DFT results

Crystal, Case, Method, Remark, Result
w-Al₀.₇₅Sc₀.₂₅N:In with In at 16.7% of cation sites, "σ = 0, Al₂₈Sc₁₂In₈N₄₈ SQS (one configuration), lowest path found for P reversal of 48 f.u., no constraint on the path", LDA, not checked against measurements, barrier height for polarization switching 76.7 meV per formula unit
w-GaN:Sc with Sc at 45.8% of cation sites, "σ = 0, Ga₂₆Sc₂₂N₄₈ SQS (one configuration), homogeneous P reversal, wurtzite → h-BN-like → inverted wurtzite", PBEsol, not checked against measurements, barrier height for polarization switching 93.0 meV per formula unit; total energy change on polarization reversal with the dopant configuration frozen -1.5 meV per formula unit
Al-substituted polar orthorhombic HfO₂ with Al on 6.25% of cation sites and 1.56% of the O sites vacant to compensate it, "(111) film, 0% biaxial strain, Hf₃₀Al₂O₆₃ SQS cell, homogeneous polarization switching with polar and spacer layers interchanged", r²SCAN+rVV10, not checked against measurements; another path to the same state is lower, barrier height for polarization switching 61.7 meV per formula unit
polar orthorhombic HfO₂ with Si substituting for 6.25% of the cations, "(111) film, +1% biaxial strain, Hf₃₀Si₂O₆₄ SQS cell, homogeneous polarization switching with polar and spacer layers interchanged", r²SCAN+rVV10, not checked against measurements, barrier height for polarization switching 29.6 meV per formula unit; total energy change on polarization reversal with the dopant configuration frozen 0.0 meV per formula unit; Ps = ΔP/2 along the c axis 37.4 μC/cm²; Ps (⊥ film plane) 21.6 μC/cm²
w-Al₀.₆₇Sc₀.₃₃N:B with B at 8.33% of cation sites, "σ = 0, Al₂₈Sc₁₆B₄N₄₈ SQS (one configuration), lowest path found for P reversal of 48 f.u., no constraint on the path", r²SCAN, not checked against measurements, barrier height for polarization switching 49.7 meV per formula unit
polar orthorhombic (Pca21) Hf0.5Zr0.5O2 with Ca on 3.12% of the cation sites and compensating vacancies on 1.56% of the O sites, "(111) film at +3% biaxial strain, one quasi-random Zr16Hf15CaO63 cell, uniform polarization reversal with the polar and spacer layers swapping roles", r²SCAN, not checked against measurements, barrier height for polarization switching 34.3 meV per formula unit; total energy change on polarization reversal with the dopant configuration frozen 6.1 meV per formula unit; Ps = ΔP/2 along the c axis 37.8 μC/cm²
polar orthorhombic (Pca21) ZrO2 with Gd on 3.12% of the cation sites and Ta on 3.12% of the cation sites, "stress-free, one quasi-random Zr30GdTaO64 cell, uniform polarization reversal through the tetragonal structure", r²SCAN, not checked against measurements, barrier height for polarization switching 37.0 meV per formula unit; total energy change on polarization reversal with the dopant configuration frozen -2.4 meV per formula unit; Ps = ΔP/2 along the c axis 51.1 μC/cm²
w-GaN:Y with Y at 16.7% of cation sites, "(0001) film, biaxial strain ε = +3%, one Ga₄₀Y₈N₄₈ quasirandom cell, lowest-lying unconstrained +P to −P path found, 48 f.u.", LDA, not checked against measurements, barrier height for polarization switching 76.7 meV per formula unit